First-principles data

band alignment (HSE06, as a correction to r²SCAN) predicts that the (010) facet of M-GdTaO4 (against: SiC) has a barrier for electrons from cubic SiC by HSE06 of 1.58 eV, a barrier for holes from cubic SiC by HSE06 of 1.90 eV and a limiting barrier from cubic SiC by HSE06 at the most stable face of 1.58 eV.